Crystal	Case	Theory	Remark	⁶⁷Zn quadrupole coupling C_Q (eQV_zz/h) [MHz]
amorphous Ga-Zn mixed oxide with a molar Ga-to-Zn ratio of 1:5	Zn atom (bonded to 5 O; to 4 O without the defect; 2.95 Å from the defect) at an O vacancy holding two H (charge +2; as one H on metal and a hydroxyl; the missing O was bonded to 1 Ga and 3 Zn; nearest metals Ga at 1.7 Å, Zn at 2.1 Å, Zn at 2.1 Å, Zn at 2.3 Å and Zn at 3.4 Å)	HSE06 on r2SCAN geometries	such values missed their lab check; a learned potential made the glass	22.7